{"formula": "VMo₂Si₃C₆", "sg": "P3m1, No. 156", "xc": "SCAN", "remark": "doubtful: it includes the strain energy of another functional's geometry", "ΔHf [eV per atom]": 0.15}
{"formula": "ZrHf₂Se", "sg": "Cmcm, No. 63", "xc": "GGA-PBEsol", "ΔHf [eV per atom]": -0.69}